First-principles data

VAlO4 (No. 186), Zn_Al center, 1 of 6 replaced by DFT-PBE → unit cell dimension a 5.712 Å, lattice constant c 9.343 Å, mean distance between the dopant and its 4 nearest neighbours 1.931 Å, per-atom volume change ΔV/V0 2.441 %